orthorhombic HfO2(100) on amorphous SiO2, Hf atom (bonded to 6 O at 2.00 to 2.21 Å; 1.2 Å into the orthorhombic HfO2 from the interface) in a stack | HSE06 ΔSCF (remark: atoms' shifts narrowly missed their lab check; one small model of the interface; the frozen core made Hf's shifts 21% too large in test molecules) | Hf 4f binding energy shift with respect to the average peak position within the orthorhombic HfO2: -0.20 eV